| compound | space group | case | functional | surface energy [J/m²] |
|---|---|---|---|---|
| Y4AlSe2 | Cmcm | (110) surface, 7.6 Å film | DFT-r2SCAN | 1.08 |
| Pb3Se2Te (110) surface | P2/m | 3.8 Å thin film | DFT-r2SCAN | 0.46 |